First-principles data

Task: estimate the PBEsol+U result for Gd2Co2Si3Ge3 (space group C2) (remark: doubtful: it includes the strain energy of another functional's geometry).
Answer: mixing energy relative to GdCoSi3 and GdCoGe3 in the I4mm structure 24.32 meV/atom